DFT results

Task: estimate the r²SCAN+rVV10 result for orthorhombic RhAu3Sb2 (Pbam).
Answer: mass density 12.68 g cm⁻³, decomposition energy ΔEd (compound minus competing phases) 249 meV/atom, crystal binding energy relative to isolated atoms 3.82 eV atom⁻¹ and density of states at the Fermi energy 0.43 per eV per atom